harmonic transition-state theory on optB88-vdW//rev-vdW-DF2 predicts that the reaction HCOOH* + Br* → HCOO* + HBr* on Mo(321) precovered with 6.3 Br per nm² (1.11 nm² cell) (remark: the same calculation in rev-vdW-DF2 missed its lab check on clean surfaces' barriers; the layer rearranges into a higher form than its reference, and a lower one may exist) has a log10 of the forward rate coefficient in s⁻¹ per surface site at 200 °C, for unit coverages of the reactants of 2.3, a log10 of the forward rate coefficient in s⁻¹ per surface site at 300 °C, for unit coverages of the reactants of 4.3, a log10 of the forward rate coefficient in s⁻¹ per surface site at 400 °C, for unit coverages of the reactants of 5.7 and a log10 of the backward rate constant in site⁻¹ s⁻¹ at 300 °C and unit coverages of 8.6. harmonic transition-state theory on rev-vdW-DF2 predicts that the reaction CH3CH(CH3)OH* → CH3CH(CH3)O* + H* on Ru(0001) precovered with 1.9 (Cp) per nm² (1.59 nm² cell) (remark: this method missed its lab check on clean surfaces' barriers; may be too fast, as any rise to the separated fragments isn't counted) has a log10 of the forward rate constant in s⁻¹ at 200 °C of 9.3, a log10 of the forward rate constant in s⁻¹ at 300 °C of 9.9 and a log10 of the forward rate constant in s⁻¹ at 400 °C of 10.4. harmonic transition-state theory on r2SCAN+rVV10//rev-vdW-DF2 gives CH<sub>3</sub>C(O)CC(CH<sub>3</sub>)O* + H* formation from acetylacetonate (acac*) on Co/Si-terminated CoSi<sub>2</sub>(110) (acac: acetylacetonate) (remark: the same calculation in rev-vdW-DF2 missed its lab check on barriers) a log10 of the forward rate constant in s⁻¹ at 200 °C of 7.5, a log10 of the forward rate constant in s⁻¹ at 300 °C of 8.6 and a log10 of the forward rate constant in s⁻¹ at 400 °C of 9.4. harmonic transition-state theory on rev-vdW-DF2 gives Hf(CH<sub>3</sub>O)(CH<sub>3</sub>)* → Hf(CH<sub>3</sub>)* + CH<sub>3</sub>O* on the Si-terminated HfSi(210) surface (b < c < a) (remark: this method missed its lab check on barriers) a log10 of the forward rate constant in s⁻¹ at 200 °C of -3.7, a log10 of the forward rate constant in s⁻¹ at 300 °C of -0.8, a log10 of the forward rate constant in s⁻¹ at 400 °C of 1.3 and a log10 of the backward rate constant in site⁻¹ s⁻¹ at 300 °C and unit coverages of 7.5. harmonic transition-state theory on r2SCAN+rVV10//rev-vdW-DF2 gives the reaction MoI* → Mo* + I* on Si-terminated Mo5Si3(110) (remark: the same calculation in rev-vdW-DF2 missed its lab check on barriers) a log10 of the forward rate constant in s⁻¹ at 200 °C of -2.3, a log10 of the forward rate constant in s⁻¹ at 300 °C of 0.3, a log10 of the forward rate constant in s⁻¹ at 400 °C of 2.2 and a log10 of the backward rate constant in site⁻¹ s⁻¹ at 300 °C and unit coverages of 6.1. harmonic transition-state theory on optB88-vdW//rev-vdW-DF2 gives the reaction SiHCl3* → SiCl3* + H* on Si-terminated MnP-type RhSi(011) (axes b < a < c) precovered with 7.6 Cl per nm² (1.58 nm² cell) (remark: the same calculation in rev-vdW-DF2 missed its lab check on clean surfaces' barriers; the layer rearranges into a higher form than its reference, and a lower one may exist; may be too fast, as any rise to the separated fragments isn't counted) a log10 of the forward rate constant in s⁻¹ at 200 °C of -1.0, a log10 of the forward rate constant in s⁻¹ at 300 °C of 1.1, a log10 of the forward rate constant in s⁻¹ at 400 °C of 2.6 and a log10 γ (reaction probability per gas-phase collision with the surface, no blocking by the layer, 300 °C) of -11.2. harmonic transition-state theory on RPBE//rev-vdW-DF2 predicts that the splitting of surface-bound CH<sub>3</sub>CH(CH<sub>3</sub>)NCHCH into surface-bound CH<sub>3</sub>CH(CH<sub>2</sub>)NCHCH and one hydrogen adatom on the nickel/silicon-terminated (010) face of NiSi (b the shortest axis, c the longest) has a log10 of the forward rate constant in s⁻¹ at 200 °C of 0.4, a log10 of the forward rate constant in s⁻¹ at 300 °C of 2.4, a log10 of the forward rate constant in s⁻¹ at 400 °C of 3.9 and a log10 of the backward rate constant in site⁻¹ s⁻¹ at 300 °C and unit coverages of 0.9. harmonic transition-state theory on optB88-vdW//rev-vdW-DF2 gives the reaction Al(C2H5)2(Cp)* → Al(C2H5)2* + (Cp)* on Al-terminated NiAl(100) (remark: the same calculation in rev-vdW-DF2 missed its lab check on barriers; an adsorbate's ring lies on the surface, and has nearly left its metal; no saddle was found on the path) a log10 of the forward rate constant in s⁻¹ at 200 °C of 11.4, a log10 of the forward rate constant in s⁻¹ at 300 °C of 12.0 and a log10 of the forward rate constant in s⁻¹ at 400 °C of 12.4. harmonic transition-state theory on rev-vdW-DF2 gives the reaction SiH4* → SiH3* + H* on Si-terminated IrSi(011) (axes b < a < c) precovered with 2.5 CH2CHCH2 per nm² (1.57 nm² cell) (remark: this method missed its lab check on clean surfaces' barriers) a log10 of the forward rate constant in s⁻¹ at 200 °C of 10.3, a log10 of the forward rate constant in s⁻¹ at 300 °C of 10.4, a log10 of the forward rate constant in s⁻¹ at 400 °C of 10.5 and a log10 of the backward rate constant in site⁻¹ s⁻¹ at 300 °C and unit coverages of -4.6. harmonic transition-state theory on optB88-vdW//rev-vdW-DF2 predicts that the conversion of adsorbed RuCl2(CO)3 and adsorbed hydrogen into adsorbed RuCl(CO)3 and adsorbed HCl on Al/Ru-terminated RuAl(110) (remark: the same calculation in rev-vdW-DF2 missed its lab check on barriers; the barrier may be too low, as DFT didn't follow the whole path; the saddle is mainly another motion than the bond's breaking) has a log10 of the forward rate coefficient in s⁻¹ per surface site at 200 °C, for unit coverages of the reactants of -1.6, a log10 of the forward rate coefficient in s⁻¹ per surface site at 300 °C, for unit coverages of the reactants of 1.2, a log10 of the forward rate coefficient in s⁻¹ per surface site at 400 °C, for unit coverages of the reactants of 3.2 and a log10 of the backward rate constant in site⁻¹ s⁻¹ at 300 °C and unit coverages of 9.0. harmonic transition-state theory on rev-vdW-DF2 gives the surface step [CH<sub>3</sub>][N]1[Si]2[N]([CH<sub>3</sub>])[C]12[CH<sub>3</sub>]* → cyclo[C(CH<sub>3</sub>)(NCH<sub>3</sub>)N(CH<sub>3</sub>)Si]* on Co(0001) (remark: this method missed its lab check on barriers; further bonds break past the saddle) a log10 of the forward rate constant in s⁻¹ at 200 °C of 2.7, a log10 of the forward rate constant in s⁻¹ at 300 °C of 4.0 and a log10 of the forward rate constant in s⁻¹ at 400 °C of 4.9. harmonic transition-state theory on optB88-vdW//rev-vdW-DF2 predicts that the reaction Mo(CH3C(CH2)(CH3)N)((CH3)3CN)(N(CH3)2)2* → Mo((CH3)3CN)(N(CH3)2)2* + CH3C(CH2)(CH3)N* on Mo/N-terminated β-Mo2N(001) (remark: the same calculation in rev-vdW-DF2 missed its lab check on barriers) has a log10 of the forward rate constant in s⁻¹ at 200 °C of 0.6, a log10 of the forward rate constant in s⁻¹ at 300 °C of 2.8, a log10 of the forward rate constant in s⁻¹ at 400 °C of 4.3 and a log10 of the backward rate constant in site⁻¹ s⁻¹ at 300 °C and unit coverages of 2.2.